Simulation summary

InGa5 in Immm, No. 71 | r²SCAN | spectral width of the hyperbolic regime 0.00 eV | avg. Im ε_inter for λ from 800 to 2500 nm 96
ZnInGa2 in P4/mmm, No. 123 | r²SCAN | spectral width of the hyperbolic regime 0.00 eV | avg. Im ε_inter for λ from 800 to 2500 nm 90
Sr2Au3Zn5 in P-4m2, No. 115 | r²SCAN | spectral width of the hyperbolic regime 0.00 eV | avg. Im ε_inter for λ from 800 to 2500 nm 42
Mg3Rh2Au in P4/mmm, No. 123 | r²SCAN | spectral width of the hyperbolic regime 0.00 eV | avg. Im ε_inter for λ from 800 to 2500 nm 40